Computed values

HfSiO4 in I4_1/amd, tetragonal, Y(Hf)-Ti(Hf) associate, charge 0, spin 1/2, about C1 symmetry, nucleus: Hf with 8 O at 2.08 to 2.69 Å, 4.74 Å from the atom with the most spin; HSE (remark: the isotropic part lacks core polarization); isotropic hyperfine coupling constant of ¹⁷⁷Hf -6.83 MHz; ¹⁷⁷Hf dipolar HFC A_dip (A∥ = A_iso + 2A_dip) 0.68 MHz